Calculated properties

Formula; Space group; System; Method; Work function [eV]
Ni3 Pt1 Si4(010) surface; P21/m; 8.5 Å thick film; PBEsol; 4.77
Ga1 Ir2 Ta1; -; (100) thin film, ~8 Å slab cut parallel to {110} of the tetragonal parent structure, with In occupying the outermost Ga sites; HLE17; 5.05